DFT results

r2SCAN gives CoSn in P6/mmm a ρ of 8.88 g/cm3 and a DOS at the Fermi level of 0.37 per eV per atom.
r2SCAN gives hexagonal Sc₂(HPO₃)₃ in P6₃/m a ρ of 2.34 g/cm3, an energy relative to competing phases of 8 meV/atom and an E_coh of 5.41 eV atom⁻¹.
r2SCAN gives monoclinic GeTaN₃ in Cc a ρ of 6.04 g/cm3, an energy relative to competing phases of 248 meV/atom and an E_coh of 5.75 eV atom⁻¹.
In the lab, Na3NbO4 (monoclinic, C2/m) shows a density of 3.84 g/cm³. r2SCAN gives rhombohedral Na₃NbO₄ in R3m a ρ of 3.58 g/cm3, an energy relative to competing phases of 132 meV/atom and an E_coh of 4.93 eV atom⁻¹.
PBE predicts that tetragonal CeOsSi in I4₁md has a ρ of 9.65 g/cm3, an energy relative to competing phases of 112 meV/atom, an E_coh of 6.29 eV atom⁻¹ and a DOS at the Fermi level of 1.23 per eV per atom.
r²SCAN+rVV10 predicts that tetragonal RbZnAs in P4/nmm has a ρ of 4.91 g/cm3 and an E_coh of 2.39 eV atom⁻¹.
In the lab, InO(OH) (Pmn21) shows a density of 6.25 g/cm³ (X-ray density). r²SCAN+rVV10 gives orthorhombic InO(OH) in Pmn2₁ a ρ of 6.18 g/cm3, an energy relative to competing phases of -10 meV/atom and an E_coh of 4.30 eV atom⁻¹.
rev-vdW-DF2 gives trigonal Ba₂H₃Cl in P-3m1 a ρ of 4.30 g/cm3 and an energy relative to competing phases of 3 meV/atom.
PBEsol gives tetragonal Th₃Ti₂N₆ in I4/mmm a ρ of 9.75 g/cm3 and a DOS at the Fermi level of 0.29 per eV per atom.
r2SCAN predicts that hexagonal Li₂BeSi in P6₃/mmc has a ρ of 1.52 g/cm3, an energy relative to competing phases of -21 meV/atom, an E_coh of 3.13 eV atom⁻¹ and a DOS at the Fermi level of 0.08 per eV per atom.
r2SCAN gives orthorhombic BaTiB₂O₆ in Pmn2₁ a ρ of 3.96 g/cm3, an energy relative to competing phases of 56 meV/atom and an E_coh of 6.61 eV atom⁻¹.
r2SCAN predicts that tetragonal KTlPb₂Te₄ in I-42m has a ρ of 7.08 g/cm3, an energy relative to competing phases of 101 meV/atom and an E_coh of 2.70 eV atom⁻¹.
r2SCAN predicts that α-CsPbI3 in Pm-3m has a ρ of 4.70 g/cm3, an energy relative to competing phases of 41 meV/atom and an E_coh of 2.62 eV atom⁻¹.
r²SCAN+rVV10 predicts that monoclinic KAu(SH)₂ in C2 has a ρ of 3.84 g/cm3, an energy relative to competing phases of 19 meV/atom and an E_coh of 3.10 eV atom⁻¹.
r2SCAN gives orthorhombic HfZrRh in Fmmm a ρ of 10.51 g/cm3, an energy relative to competing phases of 40 meV/atom, an E_coh of 6.42 eV atom⁻¹ and a DOS at the Fermi level of 1.13 per eV per atom.
r2SCAN gives RbSbCl2F4 in C2/m a ρ of 3.38 g/cm3, an energy relative to competing phases of 18 meV/atom and an E_coh of 3.45 eV atom⁻¹.